First-principles data

Compound, Space group, System, Functional, Calculated band gap [eV]
ZrPtSi (zirconium platinum silicide), "P-62m, #189", "(10-10) slab, 15.1 Å thick", DFT (r2SCAN), 0.00
TaCoNi intermetallic, "I4mm, #107", -, DFT-PBEsol, 0.00
ScRuNiSi2, I-4m2, "(100) surface, 9.6 Å film", hybrid DFT (HSE06), 0.00
Mg2PdAu8 intermetallic, "C2/m, #12", "(110) slab, 11.6 Å thick", hybrid DFT (HSE06), 0.00
Ba2Ag, I4/mmm, "(101) surface, 11.7 Å film", HSEsol+SOC, 0.00
CsRb2CrF6, Fm-3m, -, hybrid DFT (HSE06), 5.62
Hf2Pt2InSb (hafnium platinum indium antimonide), "I-42d, #122", "(110) slab, 4.5 Å thick", HSEsol, 0.29
Zr6Ru2PtSi6 (zirconium ruthenium platinum silicide), "Immm, #71", -, DFT (r2SCAN), 0.00
Ba2HfO4 (barium hafnium oxide), "I4/mmm, #139", "(001) slab, 20.0 Å thick", PBE0@PBE, 4.78
Pb3Sn2S3Se2, "I4mm, #107", -, HISS, 0.52
CaFeCoC2, I-4m2, "(100) surface, 6.8 Å film", hybrid DFT (HSE06), 0.15
InSb2Se, R3m, "sheet, 1 layer", HSE06+D3(BJ), 0.00
Zr3Nb2N5, C2/m, "(100) surface, 18.4 Å film", r²SCAN+D3(BJ)-ATM+SOC, 0.00
V8Au intermetallic, "I4/mmm, #139", "(110) slab, 12.5 Å thick", hybrid DFT (HSE06), 0.00
Ba2AuCu, Fm-3m, "(110) surface, 8.2 Å film", DFT (r2SCAN), 0.00
LiTlCl4, C2/m, "sheet, 3 layers", HISS, 3.99